Calculated properties

Crystal; Space group; lab value; Functional; Result
chalcopyrite copper thiogallate; -; refractive index = 2.67 (chalcopyrite); r2SCAN; "threshold energy for strong absorption (10 per micrometer) 2.462 eV; optical reflectance for 589 nm light 26.15 %; refractive index at a wavelength of 589 nm 3.078; optical extinction coefficient at a wavelength of 589 nm 0.206; refractive index at a wavelength of 193 nm 2.457; optical extinction coefficient at a wavelength of 193 nm 1.794"
ilmenite cadmium metatitanate; R3̄, No. 148; -; DSH; "threshold energy for strong absorption (10 per micrometer) 5.812 eV; optical reflectance for 589 nm light 12.62 %; refractive index at a wavelength of 589 nm 2.102; optical extinction coefficient at a wavelength of 589 nm 0.000; refractive index at a wavelength of 193 nm 3.361; optical extinction coefficient at a wavelength of 193 nm 1.122"
Ba2N6BrCl; Pm; -; r2SCAN; "threshold energy for strong absorption (10 per micrometer) 4.881 eV; optical reflectance for 589 nm light 10.97 %; refractive index at a wavelength of 589 nm 1.991; optical extinction coefficient at a wavelength of 589 nm 0.000; refractive index at a wavelength of 193 nm 1.131; optical extinction coefficient at a wavelength of 193 nm 0.898"
La3AuO6; P2/m; -; PBEsol; "threshold energy for strong absorption (10 per micrometer) 3.454 eV; optical reflectance for 589 nm light 19.50 %; refractive index at a wavelength of 589 nm 2.582; optical extinction coefficient at a wavelength of 589 nm 0.021; refractive index at a wavelength of 193 nm 2.229; optical extinction coefficient at a wavelength of 193 nm 1.287"
Ba3SiS3O2; Cmm2; -; DD-r2SCANH; "threshold energy for strong absorption (10 per micrometer) 5.312 eV; optical reflectance for 589 nm light 10.53 %; refractive index at a wavelength of 589 nm 1.961; optical extinction coefficient at a wavelength of 589 nm 0.000; refractive index at a wavelength of 193 nm 2.470; optical extinction coefficient at a wavelength of 193 nm 0.726"
Cu4Zn2TiGeS8; Pm; -; M05-2X; "threshold energy for strong absorption (10 per micrometer) 5.510 eV; optical reflectance for 589 nm light 15.86 %; refractive index at a wavelength of 589 nm 2.324; optical extinction coefficient at a wavelength of 589 nm 0.000; refractive index at a wavelength of 193 nm 3.086; optical extinction coefficient at a wavelength of 193 nm 1.171"
AgBaSbSr; F4̄3m, No. 216; -; r2SCAN; "threshold energy for strong absorption (10 per micrometer) 0.715 eV; optical reflectance for 589 nm light 34.85 %; refractive index at a wavelength of 589 nm 2.743; optical extinction coefficient at a wavelength of 589 nm 1.682; refractive index at a wavelength of 193 nm 0.966; optical extinction coefficient at a wavelength of 193 nm 1.376"
BCrF₆In; P1, No. 1; -; PBEsol; "threshold energy for strong absorption (10 per micrometer) 3.009 eV; optical reflectance for 589 nm light 7.389 %; refractive index at a wavelength of 589 nm 1.746; optical extinction coefficient at a wavelength of 589 nm 0.024; refractive index at a wavelength of 193 nm 1.318; optical extinction coefficient at a wavelength of 193 nm 0.717"
RaNa2SiS4; I-42m; -; MS-B86bl; "threshold energy for strong absorption (10 per micrometer) 4.549 eV; optical reflectance for 589 nm light 12.77 %; refractive index at a wavelength of 589 nm 2.112; optical extinction coefficient at a wavelength of 589 nm 0.000; refractive index at a wavelength of 193 nm 2.310; optical extinction coefficient at a wavelength of 193 nm 1.315"
Al₃Ga₃N₅P; P1, No. 1; -; PBEsol; "threshold energy for strong absorption (10 per micrometer) 3.602 eV; optical reflectance for 589 nm light 21.98 %; refractive index at a wavelength of 589 nm 2.761; optical extinction coefficient at a wavelength of 589 nm 0.110; refractive index at a wavelength of 193 nm 2.686; optical extinction coefficient at a wavelength of 193 nm 1.896"
CdMg₂S₂Se; Cmc2₁, No. 36; -; PBEsol; "threshold energy for strong absorption (10 per micrometer) 3.559 eV; optical reflectance for 589 nm light 18.96 %; refractive index at a wavelength of 589 nm 2.543; optical extinction coefficient at a wavelength of 589 nm 0.001; refractive index at a wavelength of 193 nm 2.150; optical extinction coefficient at a wavelength of 193 nm 1.605"
Ag₃Al₂B₂NaS₈; C2, No. 5; -; DSH; "threshold energy for strong absorption (10 per micrometer) 4.625 eV; optical reflectance for 589 nm light 17.33 %; refractive index at a wavelength of 589 nm 2.426; optical extinction coefficient at a wavelength of 589 nm 0.000; refractive index at a wavelength of 193 nm 2.875; optical extinction coefficient at a wavelength of 193 nm 1.372"
triclinic CaGe₂O₅; -; -; evGW0@r2SCAN; "threshold energy for strong absorption (10 per micrometer) 6.447 eV; optical reflectance for 589 nm light 8.669 %; refractive index at a wavelength of 589 nm 1.835; optical extinction coefficient at a wavelength of 589 nm 0.000; refractive index at a wavelength of 193 nm 2.185; optical extinction coefficient at a wavelength of 193 nm 0.144"
AsMg₂P₇; P1, No. 1; -; SCAN+rVV10; "threshold energy for strong absorption (10 per micrometer) 2.423 eV; optical reflectance for 589 nm light 31.90 %; refractive index at a wavelength of 589 nm 3.571; optical extinction coefficient at a wavelength of 589 nm 0.286; refractive index at a wavelength of 193 nm 2.124; optical extinction coefficient at a wavelength of 193 nm 2.696"
HSSeV; Pm, No. 6; -; HSE06+D3(BJ); "threshold energy for strong absorption (10 per micrometer) 2.553 eV; optical reflectance for 589 nm light 38.24 %; refractive index at a wavelength of 589 nm 4.241; optical extinction coefficient at a wavelength of 589 nm 0.007; refractive index at a wavelength of 193 nm 1.340; optical extinction coefficient at a wavelength of 193 nm 2.574"
GeO₄Si; I4̄, No. 82; -; r2SCAN; "threshold energy for strong absorption (10 per micrometer) 6.616 eV; optical reflectance for 589 nm light 4.735 %; refractive index at a wavelength of 589 nm 1.556; optical extinction coefficient at a wavelength of 589 nm 0.000; refractive index at a wavelength of 193 nm 1.910"